Calculated properties

According to MACE-MPA-0 (machine-learned potential), a sheet of Y2C2IBr has a ΔEf of -1.10 eV per atom.
At the PBE level, hexagonal iron palladium (FePd) [P6_3/mmc] shows a ΔEf of 0.00 eV per atom.
At the PBEsol level, a sheet of lead iodide (PbI2) shows a ΔEf of -0.81 eV per atom.
According to PBEsol, orthorhombic Pb2SnTiO6 [Pmm2] has a ΔEf of -1.91 eV per atom.